DFT results

| Compound | Method | Remark | Energy of the proposed path's top relative to the gas-phase reactant [eV] |
|---|---|---|---|
| the reaction SiHI3* → SiHI2* + I* on Mo(321) | optB88-vdW//rev-vdW-DF2 | the same calculation in rev-vdW-DF2 missed its lab check; it probably has a faster way to split; no saddle, as the path falls straight to the products; a reactant or product has no intact minimum; further bonds break past the saddle | -4.97 |